First-principles data

[GGA-PBE] MgPbSSe (R3m): volume = 28.2 Å³ per atom
[GGA-PBEsol] K2As2SnS6 (P-3), +0.75% uniaxial strain along [11-20]: energy relative to the unstrained cell = 0.199 meV/atom, uniaxial stress, positive in tension = 0.407 GPa
[GGA-PBE] ordered GaTe0.5Se0.5 (Fmmm), biaxial ε_∥ = +0.5%, (001) plane: lattice constant a = 6.596 Å, lattice constant b = 11.39 Å, lattice constant c = 11.40 Å, density = 5.367 g/cm³, mean distance to the nearest neighbour = 2.730 Å, shortest distance from Ga to its first shell of neighbours = 2.475 Å
[GW (G0W0@PBE)] cubic GeO3Ti: calculated band gap = 3.13 eV